| Crystal | Space group | Functional | Result |
|---|---|---|---|
| InY₃Te₆ | Cmc2₁ | r2SCAN+rVV10 | Pugh's ratio B/G 2.05; longitudinal elastic wave velocity (v_l) 3.57 km s⁻¹; shear wave velocity 1.94 km s⁻¹; v_m 2.16 km s⁻¹; Θ_D 201 K; minimum lattice thermal conductivity κ_min 0.40 W/mK |
| NbLi₂O₃ | Immm | r2SCAN | enthalpy of formation -2.54 eV atom⁻¹ |
| GaSr₂Si | P2₁/m | r2SCAN | volume-normalised absorption cross-section of a small spherical particle in water over 400–700 nm 14 μm²/μm³; volume-normalised absorption cross-section of a small spherical particle in water over 700–1350 nm 5.0 μm²/μm³ |
| MnPb₂I₆ | P-31m | r2SCAN+U+rVV10 | closest Mn–I contact distance 2.95 angstrom; closest Pb–I contact distance 3.22 angstrom |